Relaxed structures from a DFT study of these cases:
- the reaction Ge* + Hacac(g) → Ge(acac)* + H* (on O) at a top Ge atom (originally bonded to 5 O) on bare rutile GeO2(110)
- a top Ge atom (originally bonded to 5 O) carrying 1 acac (the surface has 1 H on its O atoms) on bare rutile GeO2(110)

They can include metastable forms and reference structures, such as a clean host or a free molecule. Learned potentials proposed many of the starting structures, and made any amorphous part.

A slab (C5Ge64H8O130), relaxed in r2SCAN+rVV10 with the first 96 atoms held:
207
Lattice="13.0533 0 0 -5.9274 10.9367 0 0 0 32.5" pbc="T T F"
O 6.525 0 6
O 9.047 1.367 6
O 11.57 2.734 6
O 1.039 4.101 6
O 3.561 5.469 6
O 6.084 6.836 6
O 8.606 8.203 6
O -1.925 9.57 6
Ge 7.786 0.684 7.066
Ge 10.309 2.051 7.066
Ge -0.222 3.418 7.066
Ge 2.3 4.785 7.066
Ge 4.822 6.152 7.066
Ge 7.345 7.519 7.066
Ge -3.186 8.886 7.066
Ge -0.664 10.253 7.066
O 11.24 0.332 7.162
O 4.332 1.034 7.163
O 0.709 1.699 7.162
O 6.855 2.402 7.163
O 3.231 3.066 7.162
O 9.377 3.769 7.163
O 5.753 4.434 7.162
O -1.154 5.136 7.163
O 8.276 5.801 7.162
O 1.369 6.503 7.163
O -2.255 7.168 7.162
O 3.891 7.87 7.163
O 0.267 8.535 7.162
O 6.414 9.237 7.163
O 2.79 9.902 7.162
O -4.117 10.604 7.163
Ge 13.052 0 7.459
Ge 2.521 1.367 7.459
Ge 5.043 2.734 7.459
Ge 7.566 4.101 7.459
Ge 10.088 5.468 7.459
Ge -0.443 6.835 7.459
Ge 2.079 8.203 7.459
Ge 4.602 9.57 7.459
O 6.525 0 8.44
O 9.047 1.367 8.44
O 11.569 2.734 8.44
O 1.038 4.101 8.44
O 3.561 5.468 8.44
O 6.083 6.835 8.44
O 8.606 8.202 8.44
O -1.925 9.569 8.44
O 13.051 0 9.256
O 2.52 1.367 9.256
O 5.043 2.734 9.256
O 7.565 4.101 9.256
O 10.087 5.468 9.256
O -0.444 6.836 9.256
O 2.079 8.203 9.256
O 4.601 9.57 9.256
Ge 6.524 0 10.282
Ge 9.046 1.367 10.282
Ge 11.569 2.734 10.282
Ge 1.038 4.101 10.282
Ge 3.56 5.468 10.282
Ge 6.083 6.835 10.282
Ge 8.605 8.202 10.282
Ge -1.926 9.569 10.282
O 4.682 0.388 10.39
O 10.889 0.978 10.391
O 7.204 1.756 10.39
O 0.358 2.345 10.391
O 9.727 3.123 10.39
O 2.88 3.713 10.391
O -0.804 4.49 10.39
O 5.403 5.08 10.391
O 1.718 5.857 10.39
O 7.925 6.447 10.391
O 4.241 7.224 10.39
O -2.606 7.814 10.391
O 6.763 8.591 10.39
O -0.083 9.181 10.391
O -3.768 9.958 10.39
O 2.439 10.548 10.391
Ge 1.259 0.683 10.512
Ge 3.781 2.051 10.512
Ge 6.304 3.418 10.512
Ge 8.826 4.785 10.512
Ge -1.705 6.152 10.512
Ge 0.818 7.519 10.512
Ge 3.34 8.886 10.512
Ge 5.862 10.253 10.512
O 13.051 0 11.677
O 2.52 1.367 11.677
O 5.043 2.734 11.677
O 7.565 4.101 11.677
O 10.087 5.468 11.677
O -0.444 6.835 11.677
O 2.079 8.202 11.677
O 4.601 9.569 11.677
O -1.48 2.732 12.243
O 1.06 4.104 12.248
O 8.589 8.19 12.247
O -1.928 9.57 12.245
O 0.595 10.935 12.249
O 9.047 1.368 12.251
O 3.581 5.472 12.278
O 6.069 6.82 12.278
Ge 7.788 0.678 13.411
Ge 10.312 2.051 13.412
Ge -0.214 3.422 13.392
Ge 2.326 4.802 13.444
Ge 7.317 7.503 13.449
Ge -3.197 8.878 13.392
Ge -0.664 10.246 13.411
O 11.207 0.393 13.534
O 4.367 0.975 13.532
O 0.679 1.752 13.527
O 6.883 2.335 13.532
O 9.417 3.708 13.515
O -1.122 5.081 13.525
O 8.256 5.846 13.542
Ge 4.823 6.155 13.52
O 1.391 6.456 13.538
O -2.283 7.222 13.534
O 0.232 8.593 13.53
O 6.439 9.193 13.541
O 2.755 9.963 13.531
O -4.09 10.547 13.517
Ge 13.05 -0.001 13.637
Ge 2.517 1.358 13.609
Ge 5.046 2.727 13.627
O 3.212 3.107 13.559
Ge 7.574 4.099 13.613
O 5.729 4.465 13.572
Ge -2.961 5.465 13.641
Ge -0.444 6.835 13.634
O 3.912 7.828 13.552
Ge 2.078 8.202 13.637
Ge 4.601 9.569 13.64
O 1.022 4.092 14.646
O -4.43 8.216 14.646
O 6.523 0 14.673
O 9.04 1.371 14.677
O -1.483 2.735 14.664
O 3.536 5.465 14.726
O 6.099 6.848 14.73
O -1.928 9.578 14.667
O 7.63 4.051 15.447
O -0.002 0.015 15.487
O 2.512 1.313 15.453
O 5.066 2.663 15.518
O -2.933 5.444 15.488
O -0.451 6.843 15.482
O 2.05 8.232 15.48
O 4.585 9.604 15.482
Ge 1.034 4.083 16.429
Ge -4.438 8.196 16.432
Ge 9.044 1.368 16.47
Ge 11.565 2.726 16.456
Ge -1.925 9.572 16.458
Ge 0.602 10.934 16.462
O 2.834 3.699 16.643
O 5.404 5.073 16.562
Ge 3.569 5.454 16.646
Ge 3.71 2.018 16.729
Ge 6.36 3.474 16.715
O 1.707 5.765 16.724
O 7.957 6.498 16.663
Ge 6.097 6.818 16.671
O 4.262 7.176 16.656
O 6.836 8.564 16.699
O 4.714 0.357 16.785
O 10.857 1.028 16.767
O 7.21 1.713 16.786
O 0.324 2.385 16.754
O 9.758 3.063 16.787
O -0.773 4.419 16.765
Ge 0.821 7.497 16.821
O -2.624 7.873 16.754
Ge 3.357 8.845 16.826
O -0.122 9.25 16.778
O -3.729 9.903 16.771
Ge 5.868 10.231 16.826
O 2.404 10.614 16.792
Ge 1.235 0.663 16.862
Ge 8.852 4.814 16.856
Ge -1.693 6.149 16.854
O 2.522 1.369 17.904
O 5.024 2.761 17.94
O 7.551 4.118 17.886
O -2.944 5.471 17.941
O -0.434 6.84 17.926
O 2.083 8.172 17.907
O 4.615 9.537 17.913
O 7.106 10.926 17.939
H 4.655 3.455 18.516
O 3.683 5.261 18.538
O 6.16 6.757 18.55
H 1.28 6.075 19.469
C 3.395 6.108 19.494
C 5.559 7.37 19.507
H 6.71 9.142 19.585
C 4.252 7.1 19.935
C 2.094 5.871 20.173
C 6.398 8.341 20.262
H 2.022 4.817 20.453
H 7.303 7.83 20.598
H 3.893 7.704 20.756
H 1.961 6.499 21.051
H 5.879 8.775 21.112

A slab (C5Ge64H8O130), relaxed in r2SCAN+rVV10 with the first 96 atoms held:
207
Lattice="13.0533 0 0 -5.9274 10.9367 0 0 0 32.5" pbc="T T F"
O 6.525 0 6
O 9.047 1.367 6
O 11.57 2.734 6
O 1.039 4.101 6
O 3.561 5.469 6
O 6.084 6.836 6
O 8.606 8.203 6
O -1.925 9.57 6
Ge 7.786 0.684 7.066
Ge 10.309 2.051 7.066
Ge -0.222 3.418 7.066
Ge 2.3 4.785 7.066
Ge 4.822 6.152 7.066
Ge 7.345 7.519 7.066
Ge -3.186 8.886 7.066
Ge -0.664 10.253 7.066
O 11.24 0.332 7.162
O 4.332 1.034 7.163
O 0.709 1.699 7.162
O 6.855 2.402 7.163
O 3.231 3.066 7.162
O 9.377 3.769 7.163
O 5.753 4.434 7.162
O -1.154 5.136 7.163
O 8.276 5.801 7.162
O 1.369 6.503 7.163
O -2.255 7.168 7.162
O 3.891 7.87 7.163
O 0.267 8.535 7.162
O 6.414 9.237 7.163
O 2.79 9.902 7.162
O -4.117 10.604 7.163
Ge 13.052 0 7.459
Ge 2.521 1.367 7.459
Ge 5.043 2.734 7.459
Ge 7.566 4.101 7.459
Ge 10.088 5.468 7.459
Ge -0.443 6.835 7.459
Ge 2.079 8.203 7.459
Ge 4.602 9.57 7.459
O 6.525 0 8.44
O 9.047 1.367 8.44
O 11.569 2.734 8.44
O 1.038 4.101 8.44
O 3.561 5.468 8.44
O 6.083 6.835 8.44
O 8.606 8.202 8.44
O -1.925 9.569 8.44
O 13.051 0 9.256
O 2.52 1.367 9.256
O 5.043 2.734 9.256
O 7.565 4.101 9.256
O 10.087 5.468 9.256
O -0.444 6.836 9.256
O 2.079 8.203 9.256
O 4.601 9.57 9.256
Ge 6.524 0 10.282
Ge 9.046 1.367 10.282
Ge 11.569 2.734 10.282
Ge 1.038 4.101 10.282
Ge 3.56 5.468 10.282
Ge 6.083 6.835 10.282
Ge 8.605 8.202 10.282
Ge -1.926 9.569 10.282
O 4.682 0.388 10.39
O 10.889 0.978 10.391
O 7.204 1.756 10.39
O 0.358 2.345 10.391
O 9.727 3.123 10.39
O 2.88 3.713 10.391
O -0.804 4.49 10.39
O 5.403 5.08 10.391
O 1.718 5.857 10.39
O 7.925 6.447 10.391
O 4.241 7.224 10.39
O -2.606 7.814 10.391
O 6.763 8.591 10.39
O -0.083 9.181 10.391
O -3.768 9.958 10.39
O 2.439 10.548 10.391
Ge 1.259 0.683 10.512
Ge 3.781 2.051 10.512
Ge 6.304 3.418 10.512
Ge 8.826 4.785 10.512
Ge -1.705 6.152 10.512
Ge 0.818 7.519 10.512
Ge 3.34 8.886 10.512
Ge 5.862 10.253 10.512
O 13.051 0 11.677
O 2.52 1.367 11.677
O 5.043 2.734 11.677
O 7.565 4.101 11.677
O 10.087 5.468 11.677
O -0.444 6.835 11.677
O 2.079 8.202 11.677
O 4.601 9.569 11.677
O 9.047 1.373 12.249
O -1.483 2.739 12.242
O 1.053 4.116 12.248
O 8.588 8.189 12.247
O -1.926 9.562 12.245
O 0.595 10.935 12.248
O 3.578 5.479 12.279
O 6.069 6.822 12.281
Ge 7.784 0.683 13.412
Ge 10.313 2.048 13.409
Ge -0.208 3.419 13.389
Ge 7.31 7.506 13.448
Ge -3.2 8.884 13.388
Ge -0.667 10.253 13.413
O 11.209 0.396 13.524
O 4.36 0.969 13.529
O 0.679 1.754 13.524
O 6.887 2.337 13.521
O 3.203 3.109 13.547
O 9.418 3.715 13.537
Ge 2.331 4.801 13.45
O -1.132 5.083 13.54
Ge 4.822 6.151 13.532
O 1.39 6.459 13.538
O -2.289 7.214 13.539
O 0.232 8.596 13.523
O 6.44 9.195 13.543
O 2.755 9.966 13.53
O -4.09 10.548 13.526
Ge -0.003 0.004 13.631
Ge 2.52 1.364 13.639
Ge 7.56 4.096 13.612
O 5.729 4.473 13.553
Ge 10.089 5.465 13.617
O 8.263 5.845 13.556
Ge -0.44 6.841 13.604
O 3.914 7.832 13.559
Ge 2.08 8.205 13.642
Ge 4.601 9.572 13.639
Ge 5.041 2.73 13.651
O 1.013 4.097 14.646
O -4.426 8.208 14.642
O 6.523 0 14.675
O 9.047 1.373 14.674
O -1.482 2.735 14.658
O 3.536 5.466 14.734
O 6.11 6.846 14.738
O -1.928 9.557 14.666
O 7.584 4.051 15.447
O -0.005 0.031 15.479
O 2.514 1.335 15.484
O 5.055 2.675 15.488
O -2.943 5.452 15.528
O -0.45 6.863 15.452
O 2.05 8.239 15.484
O 4.591 9.624 15.479
Ge 11.563 2.733 16.444
Ge 1.037 4.101 16.431
Ge -4.447 8.211 16.417
Ge 6.526 0.005 16.469
Ge 9.036 1.368 16.466
Ge -1.916 9.573 16.457
O 5.395 5.097 16.59
O 4.257 7.199 16.645
O 2.813 3.728 16.669
O -0.802 4.448 16.749
Ge 8.755 4.759 16.719
Ge 3.567 5.461 16.682
O 1.686 5.795 16.697
Ge -1.639 6.182 16.735
O 7.977 6.5 16.704
Ge 6.083 6.825 16.692
O 6.839 8.567 16.688
O 4.713 0.326 16.78
Ge 1.258 0.687 16.847
O 10.846 1.053 16.783
O 7.233 1.706 16.786
O 0.309 2.418 16.771
O 9.755 3.095 16.76
Ge 0.843 7.518 16.834
O -2.631 7.846 16.777
Ge 3.366 8.862 16.83
O -0.111 9.231 16.772
O -3.721 9.888 16.767
Ge 5.878 10.247 16.817
O 2.409 10.602 16.781
Ge 3.756 2.062 16.85
Ge 6.252 3.44 16.853
O 13.047 0.003 17.918
O 2.509 1.358 17.93
O 5.014 2.742 17.931
O 7.566 4.125 17.888
O -2.933 5.41 17.948
O -0.455 6.838 17.904
O 2.095 8.186 17.923
O 4.629 9.559 17.909
O 3.574 5.382 18.549
O 6.168 6.79 18.562
H 9.81 5.953 18.682
C 3.363 6.217 19.508
C 5.561 7.429 19.509
H 6.802 9.15 19.549
H 1.249 6.097 19.561
C 4.262 7.189 19.942
C 6.416 8.403 20.248
C 2.09 6 20.254
H 2.084 4.976 20.635
H 7.273 7.868 20.666
H 3.926 7.799 20.768
H 5.881 8.907 21.048
H 1.96 6.7 21.076

A slab (C5Ge64H8O130), relaxed in r2SCAN+rVV10 with the first 96 atoms held:
207
Lattice="13.0533 0 0 -5.9274 10.9367 0 0 0 32.5" pbc="T T F"
O 6.525 0 6
O 9.047 1.367 6
O 11.57 2.734 6
O 1.039 4.101 6
O 3.561 5.469 6
O 6.084 6.836 6
O 8.606 8.203 6
O -1.925 9.57 6
Ge 7.786 0.684 7.066
Ge 10.309 2.051 7.066
Ge -0.222 3.418 7.066
Ge 2.3 4.785 7.066
Ge 4.822 6.152 7.066
Ge 7.345 7.519 7.066
Ge -3.186 8.886 7.066
Ge -0.664 10.253 7.066
O 11.24 0.332 7.162
O 4.332 1.034 7.163
O 0.709 1.699 7.162
O 6.855 2.402 7.163
O 3.231 3.066 7.162
O 9.377 3.769 7.163
O 5.753 4.434 7.162
O -1.154 5.136 7.163
O 8.276 5.801 7.162
O 1.369 6.503 7.163
O -2.255 7.168 7.162
O 3.891 7.87 7.163
O 0.267 8.535 7.162
O 6.414 9.237 7.163
O 2.79 9.902 7.162
O -4.117 10.604 7.163
Ge 13.052 0 7.459
Ge 2.521 1.367 7.459
Ge 5.043 2.734 7.459
Ge 7.566 4.101 7.459
Ge 10.088 5.468 7.459
Ge -0.443 6.835 7.459
Ge 2.079 8.203 7.459
Ge 4.602 9.57 7.459
O 6.525 0 8.44
O 9.047 1.367 8.44
O 11.569 2.734 8.44
O 1.038 4.101 8.44
O 3.561 5.468 8.44
O 6.083 6.835 8.44
O 8.606 8.202 8.44
O -1.925 9.569 8.44
O 13.051 0 9.256
O 2.52 1.367 9.256
O 5.043 2.734 9.256
O 7.565 4.101 9.256
O 10.087 5.468 9.256
O -0.444 6.836 9.256
O 2.079 8.203 9.256
O 4.601 9.57 9.256
Ge 6.524 0 10.282
Ge 9.046 1.367 10.282
Ge 11.569 2.734 10.282
Ge 1.038 4.101 10.282
Ge 3.56 5.468 10.282
Ge 6.083 6.835 10.282
Ge 8.605 8.202 10.282
Ge -1.926 9.569 10.282
O 4.682 0.388 10.39
O 10.889 0.978 10.391
O 7.204 1.756 10.39
O 0.358 2.345 10.391
O 9.727 3.123 10.39
O 2.88 3.713 10.391
O -0.804 4.49 10.39
O 5.403 5.08 10.391
O 1.718 5.857 10.39
O 7.925 6.447 10.391
O 4.241 7.224 10.39
O -2.606 7.814 10.391
O 6.763 8.591 10.39
O -0.083 9.181 10.391
O -3.768 9.958 10.39
O 2.439 10.548 10.391
Ge 1.259 0.683 10.512
Ge 3.781 2.051 10.512
Ge 6.304 3.418 10.512
Ge 8.826 4.785 10.512
Ge -1.705 6.152 10.512
Ge 0.818 7.519 10.512
Ge 3.34 8.886 10.512
Ge 5.862 10.253 10.512
O 13.051 0 11.677
O 2.52 1.367 11.677
O 5.043 2.734 11.677
O 7.565 4.101 11.677
O 10.087 5.468 11.677
O -0.444 6.835 11.677
O 2.079 8.202 11.677
O 4.601 9.569 11.677
O -1.482 2.734 12.249
O 1.04 4.107 12.244
O 3.577 5.482 12.247
O -1.94 9.555 12.248
O 0.597 10.931 12.242
O 9.048 1.36 12.251
O 6.096 6.849 12.281
O 8.588 8.193 12.278
Ge 7.781 0.686 13.408
Ge 10.309 2.052 13.414
Ge -0.221 3.418 13.411
Ge 2.313 4.787 13.389
Ge 4.855 6.163 13.449
Ge -3.218 8.869 13.45
Ge -0.679 10.251 13.387
O 11.206 0.396 13.525
O 4.361 0.979 13.525
O 0.679 1.763 13.529
O 6.884 2.336 13.524
O 3.203 3.122 13.525
O 9.41 3.703 13.529
O 5.726 4.476 13.544
O -1.119 5.075 13.52
O 1.401 6.455 13.537
O -2.279 7.212 13.538
Ge 7.345 7.518 13.528
O 0.246 8.588 13.539
O 2.749 9.954 13.541
O -4.088 10.563 13.545
Ge 0 0.003 13.642
Ge 2.52 1.371 13.634
Ge 5.044 2.731 13.636
Ge 7.566 4.098 13.647
Ge 10.087 5.464 13.65
O 8.252 5.84 13.561
Ge -0.448 6.83 13.605
O 3.904 7.826 13.555
Ge 2.077 8.203 13.614
O 6.436 9.199 13.551
Ge 4.606 9.574 13.61
O 3.539 5.463 14.643
O -1.897 9.575 14.648
O 9.046 1.354 14.679
O 11.57 2.734 14.675
O 1.04 4.109 14.664
O 6.052 6.838 14.735
O -4.432 8.221 14.731
O 0.597 10.931 14.658
O -0.439 6.811 15.449
O -0.012 0.048 15.484
O 2.524 1.4 15.48
O 5.043 2.703 15.482
O 7.576 4.038 15.483
O -2.929 5.421 15.488
O 2.06 8.212 15.526
O 4.586 9.615 15.451
Ge 6.524 0.012 16.439
Ge 3.558 5.463 16.424
Ge -1.921 9.565 16.432
Ge 9.056 1.368 16.471
Ge 11.565 2.734 16.469
Ge 1.027 4.1 16.454
O 7.914 6.469 16.582
O 6.774 8.571 16.645
O 5.331 5.107 16.67
O 1.739 5.823 16.748
Ge 6.095 6.83 16.684
O 4.191 7.171 16.706
Ge 0.75 7.472 16.727
O -2.577 7.871 16.67
Ge 8.61 8.195 16.678
Ge 3.409 8.899 16.715
O -3.693 9.944 16.687
O 4.728 0.317 16.766
Ge 1.286 0.68 16.823
O 10.865 1.021 16.784
O 7.247 1.679 16.786
Ge 3.785 2.055 16.847
O 0.326 2.403 16.77
O 9.76 3.06 16.788
Ge 6.287 3.438 16.842
O 2.831 3.784 16.772
O -0.773 4.438 16.781
Ge 8.795 4.816 16.843
O -0.079 9.228 16.778
Ge 5.908 10.238 16.84
O 2.407 10.57 16.791
Ge -1.741 6.155 16.857
O 2.527 1.374 17.924
O 5.044 2.728 17.922
O 7.543 4.114 17.916
O 10.064 5.479 17.93
O -0.434 6.84 17.902
O 4.597 9.541 17.891
O -5.893 10.927 17.922
O 2.097 8.147 17.955
O 6.09 6.744 18.55
O -4.372 8.154 18.544
H 1.767 8.729 18.649
C 5.91 7.563 19.528
C 8.1 8.784 19.506
H -3.704 10.496 19.547
H 3.811 7.335 19.633
C 6.805 8.537 19.957
C -4.083 9.744 20.244
C 4.665 7.311 20.313
H -3.223 9.196 20.638
H 4.717 6.299 20.725
H 6.484 9.127 20.803
H 4.521 8.026 21.119
H -4.604 10.241 21.058
